First-principles data

crystal	space group	theory	result
K$_2$InGaSb$_2$	Cm	DFT-HSE06	density 4.039 g/cm³; mean distance to the nearest neighbour 2.989 Å; lattice constant a 11.40 Å; lattice constant b 4.559 Å; lattice constant c 8.120 Å; β of the conventional cell 99.66 °
ordered Hf$_{0.5}$Ti$_{0.5}$Te$_2$	P$\bar{1}$	r2SCAN+D3(BJ)	density 7.044 g/cm³; mean distance to the nearest neighbour 2.802 Å; lattice constant a 9.463 Å; lattice constant b 9.467 Å; lattice constant c 10.22 Å
In6AlAs2P5	Cm	DFT-r2SCAN	density 4.724 g/cm³; mean distance to the nearest neighbour 2.521 Å; lattice constant a 13.84 Å; lattice constant b 4.166 Å; lattice constant c 12.51 Å; β of the conventional cell 95.72 °
Ag$_4$Ga$_4$S$_6$TeSe	P1	DFT-r2SCAN	density 5.031 g/cm³; mean distance to the nearest neighbour 2.383 Å; lattice constant a 6.683 Å; lattice constant b 6.815 Å; lattice constant c 8.296 Å; mean distance from the Ga site to its 4 nearest neighbours 2.348 Å
CuAu$_3$Ag$_2$In$_4$Sn$_2$	C2	DFT-r2SCAN	density 9.681 g/cm³; mean distance to the nearest neighbour 2.727 Å
Hf8Cr	I4/mmm	DFT-PBEsol	density 13.48 g/cm³; mean distance to the nearest neighbour 2.856 Å; lattice constant a 10.60 Å; lattice constant c 3.246 Å; mean distance from the Hf site to its first shell of neighbours 3.114 Å
Fe$_6$PtPdAg$_2$	P4mm	DFT-PBEsol	density 10.66 g/cm³; mean distance to the nearest neighbour 2.588 Å; lattice constant a 2.712 Å; lattice constant c 18.06 Å; mean distance from the Ag site to its 12 nearest neighbours 2.734 Å
Ga$_4$In$_4$P$_5$As$_3$	Pmm2	DFT-r2SCAN	density 4.875 g/cm³; mean distance to the nearest neighbour 2.445 Å; lattice constant a 4.051 Å; lattice constant b 8.117 Å; lattice constant c 11.58 Å; mean distance from the In site to its 4 nearest neighbours 2.563 Å